- hcp Ni, (10-10) surface, d_slab = 8.6 Å: SevenNet-l3i5 (machine-learned potential) surface formation energy 2.14 J m⁻² [observed: Ni (Fm-3m): mean surface energy = 1.86 J/m² (in ultra high vacuum or helium)]
- tetragonal Ge1 Te1 Zr1 (#129), Se_Te, 1/8 substitution: LDA theoretical ε(lowest unoccupied) − ε(highest occupied) 0.000 eV
- Y2Sc3InN6 (Pm): GGA-PBE V/N 15.0 Å³/atom
- monoclinic ordered CuIn₀.₅Al₀.₅O₂ (#12), (010) surface, d_slab = 6.1 Å: GGA-PBEsol electron affinity 4.26 eV